[PBE] (11-21) PtNa2 surface in P6/mmm, another cut: surface energy γ = 0.5 J/m2
[PBE] (110) BeOs2 surface in I4/mcm: surface energy γ = 3.2 J/m2
[r2SCAN+rVV10] Th2PtSnGe2 in Imm2, (110) surface: surface energy γ = 1.1 J/m2
[r2SCAN] (111) ordered Sr0.5Ca0.5Pd surface in Fm-3m: surface energy γ = 0.8 J/m2
[r2SCAN] (001) Pt2AcSi2 surface in P4/nmm: surface energy γ = 1.2 J/m2
[r2SCAN] (0001) MoB2P4 surface in P6_3/mmc: surface energy γ = 2.1 J/m2
[r2SCAN] Er5Pt4 in R-3m, (0001) surface: surface energy γ = 0.9 J/m2
[r2SCAN] (001) GaIrBa surface in P4/nmm: surface energy γ = 0.2 J/m2